{"formula": "CdN₆", "sg": "P2₁/c", "case": "on the lattice of ZnN6", "xc": "HSE06+D3(BJ)", "theoretical min. direct gap [eV]": 4.077}
{"formula": "BrFIn", "sg": "C2/m", "xc": "GW (G₀W₀@PBEsol)", "theoretical min. direct gap [eV]": 3.531}